La2NiO6Pt (C2/m), spins 120° spiral
functional: GGA-PBEsol
net magnetic moment μ: 0.00 μB per atom

C3FN (P21/m), at 3 GPa
functional: HSE06+D3
lattice constant a: 4.275 Å
cell parameter along the b axis: 5.360 Å
lattice parameter c: 5.753 Å
density: 1.765 g/cc
⟨d_NN⟩: 1.192 Å
mean first-shell distance at the F site: 1.258 Å

Al5CoNiTi4 (Pm), -2% biaxial strain in the (010) plane
functional: GGA-PBEsol
remark: doubtful
total energy per atom referenced to zero strain: 9.567 meV atom⁻¹

CsPZn (P-6m2), -2.4% uniaxial strain along [1-100]
functional: HSE06 hybrid DFT
atomic volume: 28.2 Å³ per atom

CaH2 (Fm-3m)
functional: BLYP+D3
ΔE_f: -0.80 eV/atom
experiment: CaH2 (Pnma): formation enthalpy = -186.2 kJ/mol, or -0.6433 eV/atom (298 K)

BaHfSb2O8 (C2/m), +0.75% biaxial strain in the (001) plane
functional: LMBJ
calculated minimum direct energy gap: 4.875 eV

Mg4SSe2Te (C222)
functional: r2SCAN meta-GGA
lattice constant a: 5.980 Å
cell parameter along the b axis: 18.05 Å
lattice parameter c: 11.96 Å
density: 3.203 g/cc
⟨d_NN⟩: 2.539 Å
minimum first-shell coordination distance d_min of S: 2.470 Å

α-OPb (P4/nmm)
functional: SG4
hole effective mass (harmonic mean over directions): 2.583 m0

Cu6PbPt (P-6m2)
functional: HSE06 hybrid DFT
calculated bandgap: 0.00 eV

C4Cr4Mo2NbZr (I4mm)
functional: r2SCAN meta-GGA
atomic volume: 11.5 Å³ per atom

Br4ORbV (C2)
functional: HSE06+D3(BJ)
calculated bandgap: 1.98 eV

Ba2Se4Tc (I4/mmm), +1.2% biaxial strain in the (100) plane
functional: PET-OMAD-S (machine-learned potential)
atomic volume: 27.6 Å³ per atom

V6WPd (I4/mmm)
functional: AM05
atomic volume: 13.4 Å³ per atom

HfGe3O8 (P-1), P-1 order with 41% unlike pairs
functional: optB86b-vdW
remark: doubtful: it includes the strain energy of another functional's geometry
ΔE vs. P2 order: -0.689 meV atom⁻¹

La4IrRh3Au2 (Cm), +1.5% uniaxial strain along [100]
functional: r2SCAN meta-GGA
lattice constant a: 8.127 Å
cell parameter along the b axis: 7.834 Å
lattice parameter c: 7.610 Å
density: 10.32 g/cc
⟨d_NN⟩: 2.788 Å
minimum first-shell coordination distance d_min of La: 2.891 Å

ClPrS (P4/nmm)
functional: B3LYP
net magnetic moment μ: 0.67 μB per atom

Al3Ru (P6_3/mmc), +1% biaxial strain in the (11-20) plane
functional: GGA-PBEsol
mean density of states in a window of roughly ±0.2 eV centred on E_F: 0.258 states/eV per atom
total energy per atom referenced to zero strain: 2.473 meV atom⁻¹
mean biaxial stress (tension positive): 2.638 GPa

Ca4Cu5Sn2Zn (Amm2)
functional: GGA-PBEsol
mean density of states in a window of roughly ±0.4 eV centred on E_F: 0.437 states/eV per atom

Ni2SbZr (Fm-3m)
functional: LDA (VWN)
calculated bandgap: 0.00 eV

Be2Hg2MgTe5 (R3m), at 2 GPa
functional: GGA-PBEsol
electron effective mass m*: 0.09 m0

BrCl3CoCu (P1)
functional: HSE06 hybrid DFT
remark: doubtful
maximum local spin moment: 2.576 Bohr magnetons

Al3Co2Fe7 (Cm)
functional: EAM (force field)
remark: without LO-TO splitting
maximum zone-center phonon frequency (no LO-TO splitting): 350 cm^-1

hexagonal Sb2Te (P-3m1), +1.5% uniaxial strain along [11-20]
functional: HSE06+D3(BJ)
mean density of states in a window of roughly ±0.2 eV centred on E_F: 0.066 states/eV per atom
total energy per atom referenced to zero strain: 1.138 meV atom⁻¹
uniaxial tensile stress (negative in compression): 0.860 GPa

AsBa2Ge2P3 (C2), +0.8% uniaxial strain along [001]
functional: M11
calculated minimum direct energy gap: 5.126 eV